DFT results

GaZn2CuS4 (space group I-42m, No. 121) was studied in r2SCAN, where its static permittivity equals 9.
Within r2SCAN, SnCaTeO6 (space group P312, No. 149) is found to have a strongest infrared line of 531 cm-1, a strongest infrared line's intensity of 2411 km/mol, a total infrared intensity of 5525 km/mol and a highest polar longitudinal frequency of 719 cm-1.